Simulation summary

BaSrCaFeS6 in F-43m was studied in PBEsol, where its lowest Γ-point phonon frequency excluding acoustic modes (imaginary reported as negative) equals -64.18 cm^-1.